Computed values

At the r²SCAN level, YFeCoGe2 [I-4m2] shows a resistivity times mean free path along worst axis of 64.5 ×10⁻¹⁶ Ω m².
At the r²SCAN+rVV10 level, TaSi2(11−21) covered by Cd(0001) shows a work of adhesion (at most twice the metal's surface energy) of 1.02 J/m².